compound  symmetry  method  average Bader charge of Ag [e]  average Bader charge of Ga [e]  average Bader charge of Al [e]
AgAlGa14  P4/mmm, #123  DFT-r2SCAN  -0.20  -0.03  0.65